Task: estimate the ωB97M-V//ωB97X-D3(BJ) result for the gas-phase reaction Hf(CH3O)3Cp + HOSiH2OSiH2OH → Hf(OSiH2OSiH2OH)(CH3O)2Cp + CH3OH (second reactant: a molecular model of a pair of neighbouring silanols; surface modeled: silica) (remark: not checked against measurements; the new group bends back onto the metal, which a surface may not allow).
Answer: Gibbs free energy of reaction at 200 °C and 1 bar -19.5 kJ mol⁻¹, Gibbs free energy of reaction at 300 °C and 1 bar -14.4 kJ mol⁻¹ and Gibbs free energy of reaction at 400 °C and 1 bar -9.5 kJ mol⁻¹